At the PBEsol level, vacancy-ordered double perovskite Rb2WCl6 in Fm-3m shows a near-Fermi-level density of states (DOS, window half-width ≈ 0.2 eV) of 1.169 states/eV per atom.
At the LDA level, Fe₂Ga₂S₅ in P3̄m1 (remark: not the ground state) shows a near-Fermi-level density of states (DOS, window half-width ≈ 0.2 eV) of 0.896 states/eV per atom, an electron spin polarization in an energy window around E_F of -65.04 % and a maximum local spin moment of 3.070 μB.
At the LDA level, ordered W₀.₇₅Mo₀.₂₅ in Cmmm shows a near-Fermi-level density of states (DOS, window half-width ≈ 0.2 eV) of 0.527 states/eV per atom and an avg. Fermi velocity v_F of 7.260 10⁵ m/s.
At the HSE06 level, PbMgBiH in P4/nmm shows a near-Fermi-level density of states (DOS, window half-width ≈ 0.2 eV) of 0.049 states/eV per atom.